clean Mo(110), surface Mo atom (bonded to 10 Mo, and to N and Si of the adsorbate; 0.2 Å above the adsorbate-free surface's top heavy atom; one of 2 alike) beside intact adsorbed SiH2(NHtBu)2, coverage 0.65 × 10¹⁴ cm⁻² by r²SCAN on r²SCAN+rVV10 geometries (remark: at best metastable, as a reacted form is lower) -> Mo Bader charge (ground state) 0.21 e, Bader charge of Mo with the core hole (hole charge included) -0.24 e